SmMn2O5 (Pbam): theory against experiment

### Density
| source | value | notes |
|---|---|---|
| r²SCAN+U | 6.22 g/cm³ | calculated |
| r2SCAN meta-GGA | 6.28 g/cm³ | calculated |
| measured | 6.25 g/cm³ | X-ray |